Simulation summary

sodium tetrathiostannate in P-421c; r2SCAN+rVV10; formation energy -1.2 eV/atom
La2Ru2Pb in Cmmm, no spin; r2SCAN meta-GGA; formation energy -0.4 eV/atom
LiIrSn4 in I4/mcm; DFT (PBE); formation energy -0.3 eV/atom
NaYTiO4 in P-421m; r2SCAN meta-GGA; formation energy -3.3 eV/atom